Simulation summary

Formula & Space group & Functional & Remark & net spin moment [μB per atom] & experiment \\
\hline
Ag$_2$GeS$_3$ & Cc & DFT-r2SCAN & - & 0.0 & - \\
ScMg$_3$Rh$_4$ & R$\bar{3}$m & DFT-r2SCAN & - & 0.0 & - \\
K$_2$CoV$_2$O$_7$ & P$\bar{4}$2$_1$m & r2SCAN+U & the magnetic order is undecided & 0.2 & - \\
Hf6Os7Al16 & Fm-3m & DFT-r2SCAN & - & 0.0 & - \\
TlBaIO$_6$ & P312 & DFT-HSE06 & - & 0.0 & - \\
WMn$_2$B$_4$ & Immm & DFT-PBEsol & - & 0.5 & - \\
Hf$_3$O$_3$N$_2$ & Cmcm & HSE06+D3 & - & 0.0 & - \\
LiNd$_4$AgO$_8$ & Cmmm & DFT-r2SCAN & 4f moments left out & 0.0 & - \\
MgCu2 & Fd-3m & r2SCAN+rVV10 & - & 0.0 & - \\
K$_3$InP$_2$ & Ibam & DFT-HSE06 & - & 0.0 & - \\
Pu$_2$Ir$_3$Ge & R$\bar{3}$m & DFT-r2SCAN & the magnetic order is undecided & 1.6 & - \\
BeHfTe & P4/nmm & DFT-r2SCAN & - & 0.0 & - \\
TlAlTe$_2$ & I4/mcm & r2SCAN+rVV10 & - & 0.0 & - \\
Zr$_2$BS MAX phase & - & DFT-r2SCAN & - & 0.0 & - \\
CaCr3(P2O7)2 & P21/c & r2SCAN+U & - & 0.0 & - \\
La$_6$Rh$_3$Pd & R3 & DFT-r2SCAN & - & 0.0 & - \\
Sc2RuZn3 & R-3m & DFT-r2SCAN & - & 0.0 & - \\
Ta13W3 & Amm2 & r2SCAN+rVV10 & - & 0.0 & - \\
CoGe$_2$ & Cmce & DFT-PBEsol & - & 0.0 & - \\
Ni$_2$MnIn & Fm$\bar{3}$m & DFT-r2SCAN & - & 1.2 & saturation moment per atom = 1.1 μB \\
ZnInAsSe & Pmn21 & DFT-HSE06 & - & 0.0 & - \\
MnNi2As & Fm-3m & DFT-r2SCAN & - & 1.1 & - \\
Ga2Ge2O7 & P21/c & DFT-r2SCAN & - & 0.0 & - \\
Li$_2$SrAg$_2$Sb$_2$ & R$\bar{3}$m & DFT-r2SCAN & - & 0.0 & - \\
ScReSi & Pnma & DFT-r2SCAN & - & 0.0 & - \\
Sb$_2$TeBr & R$\bar{3}$m & HSEsol & - & 0.0 & - \\
CuGaSnSe4 & I-4 & DFT-HSE06 & - & 0.0 & - \\
InGaAsP & R3m & DFT-r2SCAN & - & 0.0 & - \\
ScV$_2$O$_6$ & Cm & r2SCAN+U & the magnetic order is undecided & 0.1 & - \\
Ca$_3$CdO$_4$ & Cmmm & DFT-r2SCAN & - & 0.0 & - \\
La4Ge2Bi & I-42d & DFT-r2SCAN & the magnetic order is undecided & 0.1 & - \\
SrCu(TeO$_3$)$_2$ & C2/c & r2SCAN+U & - & 0.0 & - \\